Task: estimate the r2SCAN result for Pt15 Sn3 Ti2 in R-3m.
Answer: E_form -0.58 eV per atom